Mg5Ag4Cu (P4/mmm), Ni substituting for Ag (8-fold site), 1 in 16 | r2SCAN (remark: doubtful) | ΔE_sub 0.45 eV